Simulation summary

| formula | system | functional | remark | energy per atom relative to the bulk metal [eV] | binding energy per atom against free atoms (positive if bound) [eV] |
|---|---|---|---|---|---|
| Ir_3 cluster on Si(100)-(2×1) with F on both dimer atoms, one apiece | energetically lowest form found, including reactive binding to the surface | GGA-PBEsol | the same calculation in r2SCAN+rVV10 missed its lab check; may include a change of the surface itself; an atom lies within the surface; it reacts with the surface, and a lower structure may well be missing | 0.33 | 8.04 |